Calculated properties

Calculations on cubic perovskite CsF3Hg (-1.2% biaxial strain parallel to (111)) with PBEsol (remark: without LO-TO splitting) yield a highest optical phonon frequency at Γ of 372 1/cm.